First-principles data

PuSnBr₅ (space group P1̄, #2) was studied in r2SCAN+rVV10, where its computed band gap Eg equals 0.91 eV.
Within r2SCAN with HSE06 band edges, Cu in contact with Cd₂SeTe(001) (remark: this method failed a lab check: a barrier's change between two contacts on one III–V crystal; this method failed a lab check: a barrier's change between two nitrides or other such compounds on Si or Ge) is found to have a ΦBn of -0.01 eV.
Within r2SCAN + spin-orbit coupling, Mo₄Fe₃ (space group P6/mmm, #191) is found to have a magnetocrystalline anisotropy energy per unit volume of 5.93 MJ/m³ and a magnetic anisotropy energy (MAE) of 1.2 meV per magnetic atom.
NdMnSi (space group P4/nmm, #129) was studied in r²SCAN, where its density of electronic states at εF equals 0.18 per eV per atom.